DFT results

With scalar-relativistic r2SCAN, we obtain for an isolated pair of neutral Rb and W atoms (lowest electronic state found, spin-unrestricted) a total spin squared ⟨S²⟩ at an interatomic distance of 1.4 Å of 3.77, a total spin squared ⟨S²⟩ at an interatomic distance of 1.5 Å of 3.77, a total spin squared ⟨S²⟩ at an interatomic distance of 1.6 Å of 3.77, a total spin squared ⟨S²⟩ at an interatomic distance of 1.8 Å of 8.78, a total spin squared ⟨S²⟩ at an interatomic distance of 2 Å of 8.80 and a total spin squared ⟨S²⟩ at an interatomic distance of 2.2 Å of 8.82. Calculations on an isolated neutral Al–K atom pair (lowest electronic state found, spin-unrestricted) with scalar-relativistic r2SCAN yield a total spin squared ⟨S²⟩ at an interatomic distance of 0.4 Å of 2.01, a total spin squared ⟨S²⟩ at an interatomic distance of 0.45 Å of 2.00, a total spin squared ⟨S²⟩ at an interatomic distance of 0.5 Å of 1.00, a total spin squared ⟨S²⟩ at an interatomic distance of 0.6 Å of 1.00, a total spin squared ⟨S²⟩ at an interatomic distance of 0.7 Å of 1.00 and a total spin squared ⟨S²⟩ at an interatomic distance of 0.8 Å of 1.00. Calculations on an isolated neutral As–Nb atom pair (lowest electronic state found, spin-unrestricted) with scalar-relativistic r2SCAN yield a total spin squared ⟨S²⟩ at an interatomic distance of 2.2 Å of 2.20. With scalar-relativistic r2SCAN, we obtain for an isolated neutral Ti–Pd atom pair (lowest electronic state found, spin-unrestricted) a total spin squared ⟨S²⟩ at an interatomic distance of 2 Å of 2.02. Calculations on an isolated neutral Sc–Mo atom pair (lowest electronic state found, spin-unrestricted) with scalar-relativistic r2SCAN yield a total spin squared ⟨S²⟩ at an interatomic distance of 0.25 Å of 3.76, a total spin squared ⟨S²⟩ at an interatomic distance of 0.3 Å of 3.76, a total spin squared ⟨S²⟩ at an interatomic distance of 0.35 Å of 8.75, a total spin squared ⟨S²⟩ at an interatomic distance of 0.4 Å of 8.75, a total spin squared ⟨S²⟩ at an interatomic distance of 0.45 Å of 0.76 and a total spin squared ⟨S²⟩ at an interatomic distance of 0.5 Å of 0.76. With scalar-relativistic r2SCAN, we obtain for an isolated neutral C–S atom pair (lowest electronic state found, spin-unrestricted) a total spin squared ⟨S²⟩ at an interatomic distance of 0.07 Å of 6.00, a total spin squared ⟨S²⟩ at an interatomic distance of 0.1 Å of 6.00, a total spin squared ⟨S²⟩ at an interatomic distance of 0.125 Å of 2.01, a total spin squared ⟨S²⟩ at an interatomic distance of 0.2 Å of 2.00, a total spin squared ⟨S²⟩ at an interatomic distance of 0.25 Å of 2.00 and a total spin squared ⟨S²⟩ at an interatomic distance of 0.3 Å of 2.00. Calculations on an isolated neutral Sr–Zr atom pair (lowest electronic state found, spin-unrestricted) with scalar-relativistic r2SCAN yield a total spin squared ⟨S²⟩ at an interatomic distance of 1.3 Å of 6.01, a total spin squared ⟨S²⟩ at an interatomic distance of 1.4 Å of 6.01, a total spin squared ⟨S²⟩ at an interatomic distance of 1.5 Å of 6.01, a total spin squared ⟨S²⟩ at an interatomic distance of 1.6 Å of 6.02, a total spin squared ⟨S²⟩ at an interatomic distance of 1.8 Å of 6.04 and a total spin squared ⟨S²⟩ at an interatomic distance of 2 Å of 6.11. With scalar-relativistic r2SCAN, we obtain for an isolated neutral Al–Hf atom pair (lowest electronic state found, spin-unrestricted) a total spin squared ⟨S²⟩ at an interatomic distance of 0.6 Å of 3.77, a total spin squared ⟨S²⟩ at an interatomic distance of 0.7 Å of 0.76, a total spin squared ⟨S²⟩ at an interatomic distance of 0.8 Å of 0.76, a total spin squared ⟨S²⟩ at an interatomic distance of 0.9 Å of 3.78, a total spin squared ⟨S²⟩ at an interatomic distance of 1 Å of 8.76 and a total spin squared ⟨S²⟩ at an interatomic distance of 1.1 Å of 8.76. With scalar-relativistic r2SCAN, we obtain for an isolated neutral Al–Mn atom pair (lowest electronic state found, spin-unrestricted) a total spin squared ⟨S²⟩ at an interatomic distance of 1 Å of 2.01, a total spin squared ⟨S²⟩ at an interatomic distance of 1.1 Å of 2.02, a total spin squared ⟨S²⟩ at an interatomic distance of 1.2 Å of 6.07, a total spin squared ⟨S²⟩ at an interatomic distance of 1.3 Å of 6.08, a total spin squared ⟨S²⟩ at an interatomic distance of 1.4 Å of 6.11 and a total spin squared ⟨S²⟩ at an interatomic distance of 1.5 Å of 6.16. With scalar-relativistic r2SCAN, we obtain for an isolated neutral Rh–Pt atom pair (lowest electronic state found, spin-unrestricted) a total spin squared ⟨S²⟩ at an interatomic distance of 1.5 Å of 3.77, a total spin squared ⟨S²⟩ at an interatomic distance of 1.6 Å of 3.77, a total spin squared ⟨S²⟩ at an interatomic distance of 1.8 Å of 3.77, a total spin squared ⟨S²⟩ at an interatomic distance of 2 Å of 3.77 and a total spin squared ⟨S²⟩ at an interatomic distance of 2.2 Å of 3.77. Calculations on an isolated neutral Pd–Cd atom pair (lowest electronic state found, spin-unrestricted) with scalar-relativistic r2SCAN yield a total spin squared ⟨S²⟩ at an interatomic distance of 1.4 Å of 0.00, a total spin squared ⟨S²⟩ at an interatomic distance of 1.5 Å of 0.00, a total spin squared ⟨S²⟩ at an interatomic distance of 1.6 Å of 0.00, a total spin squared ⟨S²⟩ at an interatomic distance of 1.8 Å of 0.00, a total spin squared ⟨S²⟩ at an interatomic distance of 2 Å of 0.00 and a total spin squared ⟨S²⟩ at an interatomic distance of 2.2 Å of 0.00. Calculations on an isolated pair of neutral Pd and Re atoms (lowest electronic state found, spin-unrestricted) with scalar-relativistic r2SCAN yield a total spin squared ⟨S²⟩ at an interatomic distance of 0.4 Å of 2.10, a total spin squared ⟨S²⟩ at an interatomic distance of 0.45 Å of 3.76, a total spin squared ⟨S²⟩ at an interatomic distance of 0.5 Å of 3.76, a total spin squared ⟨S²⟩ at an interatomic distance of 0.6 Å of 8.75, a total spin squared ⟨S²⟩ at an interatomic distance of 0.7 Å of 8.75 and a total spin squared ⟨S²⟩ at an interatomic distance of 0.8 Å of 3.88.